Bi<sub>2</sub>Sb<sub>2</sub>STe<sub>5</sub> (space group Cm) / LDA / average volume per atom 30.9 Å³/atom
titanium selenide Ti<sub>3</sub>Se<sub>4</sub> (space group C2/m) / PBEsol / average volume per atom 18.7 Å³/atom
Mg<sub>5</sub>SSe<sub>4</sub> (space group Imm2) / r2SCAN / average volume per atom 25.4 Å³/atom
MoVS<sub>3</sub>Se (space group Pm) / r2SCAN+D3(BJ)-ATM / average volume per atom 18.4 Å³/atom